Crystal, Space group, Method, Result
TiW, R-3m, DFT (PBEsol), electronic density of states near the Fermi level (within about 0.2 eV) 1.456 states/eV per atom; ⟨vF⟩ 3.863 10⁵ m/s; total-energy difference E − E_R3 213.3 meV atom⁻¹
Cu2GaAlO4, P-3m1, DFT (PBE), elastic tensor component C33 485.8 GPa; elastic tensor component C44 34.83 GPa